Computed values

We ran RPBE ΔSCF on r2SCAN+rVV10 geometries on a surface Rh atom (bonded to 9 Rh, and to N of the adsorbate; 0.1 Å above the adsorbate-free surface's top heavy atom; one of 3 alike) beside reacted NF3 (split into N (on Rh) and 3 × F (on Rh)) on bare Rh(111) (coverage 1.01 per nm²) (remark: its lab check passed, but had no case like this; other products may be lower) and found that its Rh 3d5/2 binding energy (referenced to the Fermi level, calibrated to one measured line) is 307.25 eV and its Rh 3d5/2 BE shift from the substrate signal is 0.03 eV.